DFT results

ZrHfO4 in Cmmm, no. 65, silver interstitial
functional: r2SCAN meta-GGA
remark: the spin is unsure; a lower state may be missing
unpaired electrons (charge +3): 0.0
unpaired electrons (charge +2): 1
unpaired electrons (charge +1): 0.0
unpaired electrons (charge -1): 0.0
local moment on the Ag atom (charge +2, in its PAW sphere): 0.38 μB

Zn7MgSe8 in F-43m, no. 216, tantalum at the magnesium position, an ordered alloy
functional: r2SCAN meta-GGA
remark: the spin is unsure
unpaired electrons (charge +3): 0.0
unpaired electrons (charge +2): 1
unpaired electrons (charge +1): 2
local moment on the Ta atom (charge +2, in its PAW sphere): 0.68 μB
local moment on the Ta atom (charge +1, in its PAW sphere): 1.28 μB